Simulation summary

At the DFT (r2SCAN) level, monoclinic AuGaIrLa₂ [P2₁/m] shows a mean interband ε2 from 800 to 2500 nm of 40.

According to DFT (r2SCAN), hexagonal CuHf₆In₂ [P6̄2m] has a mean interband ε2 from 800 to 2500 nm of 22.

At the DFT (r2SCAN) level, orthorhombic BaSi [Cmcm] shows a mean interband ε2 from 800 to 2500 nm of 12.

According to DFT (r2SCAN), Zr9Mo4Rh [P63/mmc] has a mean interband ε2 from 800 to 2500 nm of 61.

According to r²SCAN+rVV10, monoclinic CLa₆Te₅ [C2/m] has a mean interband ε2 from 800 to 2500 nm of 7.9.

According to DFT (r2SCAN), hexagonal AsNV₂ [P6₃/mmc] has a mean interband ε2 from 800 to 2500 nm of 38.

According to DFT (r2SCAN), tetragonal Al₂CrW [P4mm] has a mean interband ε2 from 800 to 2500 nm of 7.1.

At the DFT (r2SCAN) level, monoclinic LiO₆Pb₂Pd [P2₁/c] shows a mean interband ε2 from 800 to 2500 nm of 4.5.